First-principles data

## Na2LaScTe4 (space group P2/m)
DFT-PBEsol results
transverse elastic wave velocity in the polycrystal: 1.901 km s⁻¹
Debye temperature (elastic): 200.4 K